First-principles data

1. ZnZrNb2O8 (C2/c): r2SCAN meta-GGA formation energy per atom -2.92 eV per atom
2. Ca3Cu4Zn4 (I-43m): anisotropic Eliashberg theory in r2SCAN anisotropic Eliashberg Tc (r2SCAN, with any spin-orbit correction) 0.0 K
3. AgAsS2 (Pnma): HSE06+D3 net spin moment 0.00 Bohr magnetons per atom
4. Ga2Te5 (C2/m): rev-vdW-DF2 formation energy per atom -0.21 eV per atom
5. orthorhombic calcium hafnium oxide: Boltzmann equation in r2SCAN off-diagonal share of the lattice thermal conductivity at 300 K from r2SCAN Boltzmann transport 10.14 %, r2SCAN Boltzmann-transport lattice thermal conductivity anisotropy (highest/lowest direction) at 300 K 1.17, κ_lat along the lowest-conductivity axis (T = 300 K, r²SCAN) 4.47 W/m-K, average relative linewidth ⟨Γ/ω⟩ at 300 K from the r2SCAN phonon Boltzmann equation 2.34 %, Tr(κL)/3 at 300 K from DFT (r2SCAN) and the Boltzmann transport equation 4.91 W/m-K
6. NbWSe4 (Pmmn): rev-vdW-DF2 crystallographic density Dx 7.73 g/cm^3, signed distance to the hull of all other phases (positive above) 11 meV/atom, density of states at the Fermi level 0.49 per eV per atom
7. ZrSnO3 (R-3): r2SCAN+U+rVV10 net spin moment 0.00 Bohr magnetons per atom
8. Ta4NiAl (P4/mcc), (310) surface, no spin: r2SCAN meta-GGA γ_surf 2.94 J m⁻²
9. monoclinic copper germanium sulphide (Cc), gap: own, wavelength: 589, thickness: 500: r2SCAN with independent particles and r2SCANh's gap difference in optical absorption threshold between polarizations 0.13 eV, α(589 nm) 20.51 per μm, photovoltaic efficiency limit for an absorber thickness of 500 nm 31.2 %, high-frequency dielectric constant ε∞ in the independent-particle approximation 9.27
10. YTe2 (P4/nmm), (110) surface plane: r2SCAN+rVV10 γ_surf 0.51 J m⁻²
11. monoclinic aluminum orthoniobate (C2/m): MPB, on r2SCAN with the gap of HSE06 minimum pitch between two waveguides at 1550 nm 2479 nm
12. hexagonal antiperovskite Ba3SbN (P63/mmc), (10-11) surface: r2SCAN+rVV10 (remark: may be polar) γ_surf 0.65 J m⁻²
13. sodalite-type Ca4Al6O12S (I-43m): r2SCAN meta-GGA bulk elastic modulus 95 GPa
14. Ta5Sb4 (I4/m): r2SCAN meta-GGA theoretical E_gap 0.00 eV
15. MgIn2GeN4 (Pmn21): r2SCAN+rVV10 cell volume per atom 13.5 Å³/atom
16. Cu3In2GaS6 (C2): r2SCAN meta-GGA κL along the highest-κ direction at 300 K (r2SCAN, BTE) 7.12 W/m-K
17. Y3Rh3Ga8 (Immm), (123) surface plane: r2SCAN meta-GGA γ_surf 1.33 J m⁻²
18. Mn2Co3Si (P63/mmc), double counting: fixed, bands: r2scan, kelvin: 600, wavelength: 5000: r2SCAN+DMFT at 600 K with a fixed double counting, paramagnetic, from the conductivity under 0.5 eV DMFT plasma frequency from the optical conductivity below 0.5 eV 4.47 eV
19. plumbous oxide (Cmcm): HSE06 hybrid DFT theoretical E_gap 2.12 eV [observed: PbO (phase not stated): band gap = 1.9 eV (298 K)]
20. ZnAl2Te4 (I-4): DD-r2SCANH with spin-orbit coupling DD-r²SCANH direct–fundamental gap difference Eg,dir − Eg 0.15 eV
21. ZrNb2C3 (P-3m1): r2SCAN meta-GGA bulk elastic modulus 284 GPa
22. Sc3AsTe3 (P21/m): r2SCAN+rVV10 G-modulus 33 GPa, Young's modulus 81 GPa
23. CdBe4Te5 (I-4m2): r2SCAN meta-GGA cell volume per atom 24.9 Å³/atom
24. Ag2CdSiTeSe3 (Cm), temperature: 300: Boltzmann equation in PET-MAD, on a structure that the potential relaxed and DFT didn't avg. phonon linewidth/frequency (300 K, BTE, ML potential) 9.25 %
25. In6Sn (R-3), (14-50) surface: r2SCAN meta-GGA electron work function 3.91 eV
26. Mg2Sn2As3P (C2), temperature: 900, bands: hse06, carriers: electrons, doping: 19: perturbation theory (r2SCAN) electronic relative permittivity εel provided to AMSET 9.3
27. Fe7Rh (Im-3m), (100) surface: r2SCAN meta-GGA γ_surf 2.48 J m⁻²
28. TiGeSi (Cmcm): anisotropic Eliashberg theory in r2SCAN anisotropic Eliashberg Tc (r2SCAN, with any spin-orbit correction) 0.0 K
29. Ge2S (Cmcm): optB86b-vdW crystallographic density Dx 4.21 g/cm^3, signed distance to the hull of all other phases (positive above) 115 meV/atom, density of states at the Fermi level 0.03 per eV per atom
30. mercury(II) sulfate (Pmn21): the Bethe-Salpeter equation for an X-ray absorption spectrum (on r2SCAN's bands) σ_abs at the first S K-edge XAS peak (BSE) 0.97 Mb
31. MgHf3N4 (I4/mmm), spin-orbit: if heavy: the Boltzmann equation for a metal (on r2SCAN's electron-phonon coupling, with PBEsol's spin-orbit correction) intrinsic (phonon-limited) resistivity ρ at 300 K 19.41 μΩ·cm, minimum over directions of the phonon-limited resistivity ρ at 300 K (r2SCAN, with SOC correction if any) 16.29 μΩ·cm, r2SCAN electrical resistivity anisotropy ratio (max/min, including any SOC correction) 1.93, electron MFP at 300 K (r²SCAN, incl. SOC correction if any) 6.7 nm, τ_Drude (300 K, r2SCAN, SOC-corrected where applicable) 6.7 fs, electrical resistivity of a square nanowire 8 nm wide at 300 K (r2SCAN, with any SOC correction) 24.5 μΩ·cm
32. kalistrontite (potassium strontium sulfate): r2SCAN meta-GGA cell volume per atom 13.8 Å³/atom